Simulation summary

HSE06 gives Bi3CoMn3Ru5 [No. 44] a computed E_g of 0.00 eV.
PBEsol+D3 predicts that CaCd2O3 [P-3m1] has a computed E_g of 0.81 eV.
HSE03 gives TiSi2-type titanium digermanide (-0.5% (001) biaxial strain) a computed E_g of 0.00 eV. In experiments on unstrained TiGe2 (Fddd), the band gap is 0 eV (metallic, no gap).
r²SCANh gives B3N2P [No. 119] (uniaxially strained by -0.8% along [110]) a computed E_g of 2.08 eV.
TPSSh gives H4La4S2SeTe [No. 12] (+0.8% (001) biaxial strain) a computed E_g of 2.61 eV.
HSE06 gives GaMoNbSc [No. 99] ((110) in-plane biaxial strain of +1%, no out-of-plane cell relaxation) a computed E_g of 0.00 eV.
HISS gives Al2CdZn2 [No. 139] (at the lattice parameters of Zn2InAl2) a computed E_g of 0.00 eV.
LDA gives Fe5Ni [No. 10] a computed E_g of 0.00 eV.
HSE06 predicts that Ga2InN3 [No. 119] has a computed E_g of 1.81 eV.
HSE06 predicts that H4K4SSe2Te [No. 8] has a computed E_g of 3.73 eV.
r2SCAN predicts that CdK2S4Sn [No. 121] (+1.5% (110) biaxial strain) has a computed E_g of 2.61 eV. When unstrained CdK2S4Sn (monoclinic) is measured, the band gap is 2.2 eV.
DD-RSH-CAM predicts that Ba2Nb2O7 [C2/m] (-1.5% uniaxial strain along [010]) has a computed E_g of 7.69 eV.
r2SCAN predicts that Rh2CuSn [I4/mmm] has a computed E_g of 0.00 eV.
DSH gives calcium carbodiimide [No. 166] a computed E_g of 6.08 eV.
BEEF-vdW gives AlMoTi3W [No. 139] a computed E_g of 0.00 eV.
PBEsol+DMFT gives OsPt2V [No. 123] a computed E_g of 0.00 eV.